Calculated properties

| crystal | symmetry | case | functional | remark | result | experiment |
|---|---|---|---|---|---|---|
| LaAuSn | P63mc | (11-20) surface, 4.8 Å film | hybrid DFT (HSE06) | - | calculated direct gap E$_{g}$,dir 0.311 eV | - |
| 211 MAX phase V$_{2}$AlC | - | $\mathrm{Sb_{Al}}$ center, 1 out of 8 | OFR2 | doubtful: it includes the strain energy of another functional's geometry | ΔE$_{sub}$ 0.93 eV | - |
| Nb$_{3}$S$_{4}$ | P6$_{3}$/m | $\mathrm{Ti_{Nb}}$ center, 1 out of 12 | rev-vdW-DF2 | doubtful: it includes the strain energy of another functional's geometry | ΔE$_{sub}$ -0.68 eV | - |
| IrIn(010) slab | C2/m | 8.9 Å thick film | DFT (PBEsol) | - | work function Φ 4.70 eV | - |
| Ag3Sn | I4/mmm | (100) surface, 6.3 Å film | DFT (r2SCAN) | - | surface energy γ 0.83 J/m² | - |
| hcp Li | - | - | HSE03 | - | calculated band gap E$_{g}$ 0.00 eV | Li (bcc, Im-3m): band gap = 0 eV (a metal, no gap) |
| SrTl2SnCl6 | R3 | - | sX-LDA | - | calculated largest energy gap near the Fermi level 3.900 eV; calculated electronic gap between occupied and empty levels 3.900 eV | - |
| MgSO$_{4}$(100) slab | I$\bar{4}$ | 5.2 Å thick film | hybrid DFT (HSE06) | - | calculated direct gap E$_{g}$,dir 7.342 eV | - |
| Cr$_{2}$TiO$_{4}$ | Fddd | neutral $\mathrm{Va_{Cr}}$ center, 28-atom host supercell, chemical potentials taken from the elemental phases | DFT (PBEsol) | doubtful | E$_{f}$ 1.53 eV | - |
| Zr$_{6}$Al$_{2}$P | P$\bar{6}$2m | neutral $\mathrm{Zr_{i}}$ center, cell size N$_{atoms}$ = 27 | DFT (PBEsol) | - | DOS within ~0.4 eV of E$_{F}$ 0.896 states/eV per atom | - |
| AuCu3Al2 | I41/amd | (001) surface, 11.5 Å film | DFT (r2SCAN) | - | avg. NN distance r$_{NN}$ 2.620 Å; slab thickness between the outermost nuclei 9.629 Å; shortest interatomic contact 2.521 Å | - |
| LaHfAu2Ga2 | P-6m2 | (11-20) surface, 4.4 Å film | hybrid DFT (HSE06) | doubtful: it includes the strain energy of another functional's geometry | surface energy γ 1.37 J/m² | - |
| ordered Sc$_{2}$In$_{0.5}$Ga$_{0.5}$N(11$\bar{2}$0) slab | P$\bar{6}$m2 | 4.8 Å thick film | r2SCAN+SOC | - | DOS within ~0.2 eV of E$_{F}$ 0.709 states/eV per atom | - |
| Sb$_{2}$SeTe$_{2}$ | P2/m | isolated sheet, number of layers: 3 | HSE06+D3 | - | electron affinity (EA) 4.47 eV | - |
| EuFe$_{2}$P$_{2}$ | I4/mmm | neutral $\mathrm{Va_{P}}$ center, cell size N$_{atoms}$ = 25 | DFT (PBEsol) | - | DOS within ~0.4 eV of E$_{F}$ 1.613 states/eV per atom; degree of spin polarisation around E$_{F}$ 48.60 %; net spin magnetization integrated over the cell 37.14 μ_B; highest spin moment of any atom 6.628 μ_B | - |
| Sc3O | P6322 | neutral N interstitial, 24-atom cell | mBEEF | - | DOS within ~0.4 eV of E$_{F}$ 1.022 states/eV per atom | - |